When a neutral silicon-on-silver antisite defect (Si_Ag) in BaAgSi (space group Immm) (24 atoms per supercell, pure elements as reference) is calculated with HSE (remark: doubtful: it includes the strain energy of another functional's geometry), the formation enthalpy is -0.53 eV.

We ran SCAN+rVV10 on a neutral oxygen interstitial (O_i) in LiBaInCl6 (space group P312) (27 atoms per supercell, pure elements as reference) (remark: doubtful: it includes the strain energy of another functional's geometry) and found that its formation enthalpy is 0.56 eV.

When a neutral cadmium-on-lithium antisite defect (Cd_Li) in Li2CdGe (space group Fm-3m) (32 atoms per supercell, pure elements as reference) is calculated with GGA-PBEsol (remark: doubtful), the formation enthalpy is 0.75 eV.

When a neutral vacant titanium site (Va_Ti) (site 3 of 3) in Ti4Ni2P3 (space group Amm2) (36 atoms per supercell, pure elements as reference) is calculated with GGA-PBEsol, the formation enthalpy is 3.04 eV.